Crystal & Case & Functional & Remark & NQCC C_Q for ²H [MHz] & Quadrupolar asymmetry parameter η$_Q$ \\
\hline
a-InGaZnO$_4$ cooled at a rate of 270 × 10¹² K/s & H atom (neighbours Zn at 1.64 Å (which has 3 O), In at 2.06 Å (5 O); nearest O at 2.58 and 2.62 Å) at interstitial H (charge -1; as H on metal; nearest metals Zn at 1.6 Å, In at 2.1 Å, Ga at 2.3 Å, Ga at 2.9 Å and Ga at 3.0 Å) & LAK on r2SCAN geometries & such values missed their lab check, which had only other elements; a learned potential made the glass; usually not the lowest form at this charge & 0.060 & 0.24 \\